First-principles data

With DFT (r2SCAN), we obtain for an O vacancy in amorphous In-Ga oxide (In:Ga = 1:5) (180-atom sample no. 2, Fermi level at the conduction band minimum, against ½O2) (remark: a learned potential made the glass; not checked against measurements) an E_form,min + E_mig (long-range), charge +2 of 4.25 eV. Calculations on H interstitial in amorphous In-Ga-Zn-O (In:Ga:Zn = 3:1:2) (sample #6 (168 atoms), Fermi level at the CBM, relative to ½H2) with DFT (r2SCAN) (remark: a learned potential made the glass; the activation energy is too high, to judge by measurements; the highest saddle's energy is only estimated; corrected for the glass's own relaxation) yield an E_form,min + E_mig (long-range), charge +1 of -0.20 eV. With DFT (r2SCAN), we obtain for oxygen vacancy (V_O) in amorphous indium gallium zinc oxide with In:Ga:Zn = 4:1:1 (sample #5 (174 atoms), Fermi level at the CBM, relative to ½O2) (remark: a learned potential made the glass; not checked against measurements; a lower path may be missing) an E_form,min + E_mig (long-range), charge +2 of 3.01 eV. Calculations on a-Ga-Zn-O (Ga:Zn = 2:1) containing an H_i defect (sample-averaged, E_F = CBM, ½H2 reference) with DD-PBE0 (remark: a learned potential made the glass; the activation energy is too high, to judge by measurements) yield an E_form,min + E_mig (long-range), charge +1 of 1.57 eV. With DD-PBE0, we obtain for V_O in amorphous Ga-Zn-O (Ga:Zn = 1:2 at. ratio) (sample #1 (156 atoms), Fermi level at the CBM, relative to ½O2) (remark: a learned potential made the glass; not checked against measurements) an E_form,min + E_mig (long-range), charge +2 of 5.57 eV. With hybrid DFT (HSE06), we obtain for interstitial H in amorphous In2O3 (180-atom sample no. 5, Fermi level at the conduction band minimum, against ½H2) (remark: a learned potential made the glass; the activation energy is too high, to judge by measurements) an E_form,min + E_mig (long-range), charge +1 of -0.31 eV. Calculations on V_O in amorphous In-Ga-O (In:Ga = 1:2 at. ratio) (sample #5 (180 atoms), Fermi level at the CBM, relative to ½O2) with HISS (remark: a learned potential made the glass; not checked against measurements; the highest saddle's energy is only estimated) yield an E_form,min + E_mig (long-range), charge +2 of 4.79 eV. With DFT (r2SCAN), we obtain for a-Ga-Zn-O (Ga:Zn = 5:1) containing an H_i defect (sample #5 (174 atoms), Fermi level at the CBM, relative to ½H2) (remark: a learned potential made the glass; the activation energy is too high, to judge by measurements) an E_form,min + E_mig (long-range), charge +1 of 0.77 eV. Calculations on a-In-Zn-O (In:Zn = 1:5) containing an H_i defect (sample #6 (150 atoms), Fermi level at the CBM, relative to ½H2) with HISS (remark: a learned potential made the glass; the activation energy is too high, to judge by measurements) yield an E_form,min + E_mig (long-range), charge +1 of 0.42 eV. Calculations on V_O in amorphous In-Zn-O (In:Zn = 2:1 at. ratio) (sample #4 (168 atoms), Fermi level at the CBM, relative to ½O2) with DFT (r2SCAN) (remark: a learned potential made the glass; not checked against measurements) yield an E_form,min + E_mig (long-range), charge +2 of 2.24 eV. Calculations on interstitial H in amorphous InGaZnO4 of low density (5.24 g/cm³) (168-atom sample no. 3, Fermi level at the conduction band minimum, against ½H2) with DD-PBE0 (remark: a learned potential made the glass; the activation energy is too high, to judge by measurements) yield an E_form,min + E_mig (long-range), charge +1 of 0.62 eV. Calculations on an O vacancy in amorphous In-Ga-Zn oxide (In:Ga:Zn = 1:2:1) (mean over samples, Fermi level at the conduction band minimum, against ½O2) with DD-PBE0 (remark: a learned potential made the glass; not checked against measurements) yield an E_form,min + E_mig (long-range), charge +2 of 4.91 eV. With hybrid DFT (HSE06), we obtain for oxygen vacancy (V_O) in amorphous indium gallium zinc oxide with In:Ga:Zn = 5:1:6 (sample #7 (162 atoms), Fermi level at the CBM, relative to ½O2) (remark: a learned potential made the glass; not checked against measurements; the highest saddle's energy is only estimated; corrected for the glass's own relaxation) an E_form,min + E_mig (long-range), charge +2 of 2.64 eV. Calculations on oxygen vacancy (V_O) in amorphous indium gallium zinc oxide with In:Ga:Zn = 2:1:2 (sample #2 (161 atoms), Fermi level at the CBM, relative to ½O2) with HSE06 (relaxed in HSE06) (remark: a learned potential made the glass; not checked against measurements) yield an E_form,min + E_mig (long-range), charge +2 of 3.27 eV. With DFT (r2SCAN), we obtain for interstitial H in amorphous In-Ga-Zn oxide (In:Ga:Zn = 1:3:2) (168-atom sample no. 6, Fermi level at the conduction band minimum, against ½H2) (remark: a learned potential made the glass; the activation energy is too high, to judge by measurements) an E_form,min + E_mig (long-range), charge +1 of 0.47 eV. Calculations on amorphous Ga2O3 with an O vacancy (sample #5 (180 atoms), Fermi level at the CBM, relative to ½O2) with hybrid DFT (HSE06) (remark: a learned potential made the glass; not checked against measurements) yield an E_form,min + E_mig (long-range), charge +2 of 5.27 eV. With HSE06 (relaxed in HSE06), we obtain for oxygen vacancy (V_O) in amorphous indium gallium zinc oxide with In:Ga:Zn = 1:4:1 (sample #5 (174 atoms), Fermi level at the CBM, relative to ½O2) (remark: a learned potential made the glass; not checked against measurements) an E_form,min + E_mig (long-range), charge +2 of 4.13 eV. Calculations on interstitial H in amorphous In-Ga-Zn oxide (In:Ga:Zn = 2:1:3) (162-atom sample no. 7, Fermi level at the conduction band minimum, against ½H2) with DFT (r2SCAN) (remark: a learned potential made the glass; the activation energy is too high, to judge by measurements) yield an E_form,min + E_mig (long-range), charge +1 of 0.06 eV. With DFT (r2SCAN), we obtain for V_O in amorphous In-Ga-O (In:Ga = 1:1 at. ratio) (sample #6 (180 atoms), Fermi level at the CBM, relative to ½O2) (remark: a learned potential made the glass; not checked against measurements) an E_form,min + E_mig (long-range), charge +2 of 3.25 eV. With DD-PBE0, we obtain for H interstitial in amorphous In-Ga-Zn-O (In:Ga:Zn = 4:2:3) (sample #1 (168 atoms), Fermi level at the CBM, relative to ½H2) (remark: a learned potential made the glass; the activation energy is too high, to judge by measurements; the highest saddle's energy is only estimated) an E_form,min + E_mig (long-range), charge +1 of 0.70 eV. With HSE06 (relaxed in HSE06), we obtain for oxygen vacancy (V_O) in amorphous indium gallium zinc oxide with In:Ga:Zn = 5:1:3 (sample #4 (168 atoms), Fermi level at the CBM, relative to ½O2) (remark: a learned potential made the glass; not checked against measurements; corrected for the glass's own relaxation) an E_form,min + E_mig (long-range), charge +2 of 3.36 eV. Calculations on H interstitial in amorphous In-Ga-Zn-O (In:Ga:Zn = 2:3:1) (sample #5 (174 atoms), Fermi level at the CBM, relative to ½H2) with hybrid DFT (HSE06) (remark: a learned potential made the glass; the activation energy is too high, to judge by measurements) yield an E_form,min + E_mig (long-range), charge +1 of 0.46 eV. Calculations on V_O in amorphous Ga-Zn-O (Ga:Zn = 1:1 at. ratio) (sample #4 (162 atoms), Fermi level at the CBM, relative to ½O2) with HISS (remark: a learned potential made the glass; not checked against measurements; corrected for the glass's own relaxation) yield an E_form,min + E_mig (long-range), charge +2 of 6.29 eV. Calculations on H interstitial in amorphous In-Ga-Zn-O (In:Ga:Zn = 3:1:1) (sample #5 (168 atoms), Fermi level at the CBM, relative to ½H2) with hybrid DFT (HSE06) (remark: a learned potential made the glass; the activation energy is too high, to judge by measurements) yield an E_form,min + E_mig (long-range), charge +1 of 0.16 eV. Calculations on an O vacancy in amorphous In-Ga-Zn oxide (In:Ga:Zn = 2:1:1) (171-atom sample no. 8, Fermi level at the conduction band minimum, against ½O2) with HISS (remark: a learned potential made the glass; not checked against measurements) yield an E_form,min + E_mig (long-range), charge +2 of 4.31 eV. Calculations on oxygen vacancy (V_O) in amorphous indium gallium zinc oxide with In:Ga:Zn = 1:3:6 (sample #1 (154 atoms), Fermi level at the CBM, relative to ½O2) with DFT (r2SCAN) (remark: a learned potential made the glass; not checked against measurements) yield an E_form,min + E_mig (long-range), charge +2 of 4.20 eV. Calculations on H interstitial in amorphous In-Ga-Zn-O (In:Ga:Zn = 3:2:1) (sample #6 (174 atoms), Fermi level at the CBM, relative to ½H2) with hybrid DFT (HSE06) (remark: a learned potential made the glass; the activation energy is too high, to judge by measurements) yield an E_form,min + E_mig (long-range), charge +1 of 0.18 eV. With hybrid DFT (HSE06), we obtain for interstitial H in amorphous In-Zn oxide (In:Zn = 1:2) (156-atom sample no. 5, Fermi level at the conduction band minimum, against ½H2) (remark: a learned potential made the glass; the activation energy is too high, to judge by measurements) an E_form,min + E_mig (long-range), charge +1 of 0.02 eV. With DFT (r2SCAN), we obtain for interstitial H in amorphous In-Ga oxide (In:Ga = 2:1) (180-atom sample no. 6, Fermi level at the conduction band minimum, against ½H2) (remark: a learned potential made the glass; the activation energy is too high, to judge by measurements) an E_form,min + E_mig (long-range), charge +1 of 0.08 eV. Calculations on an O vacancy in amorphous In-Ga-Zn oxide (In:Ga:Zn = 1:1:2) (162-atom sample no. 7, Fermi level at the conduction band minimum, against ½O2) with hybrid DFT (HSE06) (remark: a learned potential made the glass; not checked against measurements; corrected for the glass's own relaxation) yield an E_form,min + E_mig (long-range), charge +2 of 3.90 eV. Calculations on oxygen vacancy (V_O) in amorphous indium gallium zinc oxide with In:Ga:Zn = 10:1:1 (sample #7 (177 atoms), Fermi level at the CBM, relative to ½O2) with DD-PBE0 (remark: a learned potential made the glass; not checked against measurements; the highest saddle's energy is only estimated; corrected for the glass's own relaxation) yield an E_form,min + E_mig (long-range), charge +2 of 2.94 eV.